First-principles data

| formula | space group | system | functional | result |
|---|---|---|---|---|
| BaMg9Pt2 | I4_1/amd, no. 141 | (101) surface | RPBE | adsorption energy of H by RPBE -0.32 eV |
| ThTaN3 | R3c, no. 161 | - | DFT-r2SCAN | volume 13.3 Å³ per atom |
| Hf2Zr3Si3 | P6_3/mcm, no. 193 | - | DFT-r2SCAN | magnetic moment 0.00 μB per atom |
| ordered In0.25Al0.75P | P-43m, no. 215 | - | a search for surface states (r²SCAN) | computed reach of empty surface states into the gap 0.46 eV; computed reach of filled surface states into the gap 0.02 eV; computed part of the gap that surface states fill 0.48 eV |
| Sr5Si3F | I4/mcm | - | DFT-r2SCAN | bulk modulus 39 GPa |
| Ir5Si4 | P2_1/m, no. 11 | (110) surface | DFT-r2SCAN | work function 4.85 eV |
| CaMn2P2 | P-3m1 | (20-21) surface | DFT-r2SCAN | surface energy 1.04 J/m² |
| Cs2Hf4Zr2C3O6 | P2_1/c, no. 14 | - | DFT-r2SCAN | magnetic moment 0.00 μB per atom |
| ScZr5N6 | C2/m | - | DFT-r2SCAN | shear modulus 163 GPa; Young's modulus 404 GPa |
| LiGaTe2 | Pna2_1, no. 33 | (010) surface, against: water | band alignment in G0W0 (on r²SCAN's bands) | margin for making hydrogen at pH 7 by G0W0 0.37 eV; margin for making oxygen at pH 7 by G0W0 1.30 eV; limiting margin for splitting neutral water by G0W0 0.37 eV |
| SrNb2Se4 | Pbcm, no. 57 | - | r²SCAN+rVV10 | density 5.87 g/cm³; energy above competing phases 23 meV/atom; cohesive energy 5.14 eV/atom |
| InGa3(BO3)4 | C2/c | - | G0W0 with spin-orbit coupling | computed band gap 5.86 eV |
| Y2ThNi2 | C2/m, no. 12 | - | DFT-r2SCAN | volume 22.9 Å³ per atom |
| Mg4Zn2As2Te3 | R-3m, no. 166 | - | r²SCAN+rVV10 | magnetic moment 0.00 μB per atom |
| HfV2O6 | C2/m, no. 12 | (001) surface | r²SCAN+U+rVV10 | surface energy 0.82 J/m² |
| CsIn2AsSe2 | P-4m2, no. 115 | - | r²SCAN+rVV10 | shear modulus 19 GPa; Young's modulus 49 GPa |